Simulation summary

Crystal & Space group & Theory & Compression modulus [GPa] \\
\hline
Ta3MoRh2Co2 & Fmm2 & PBEsol & 258 \\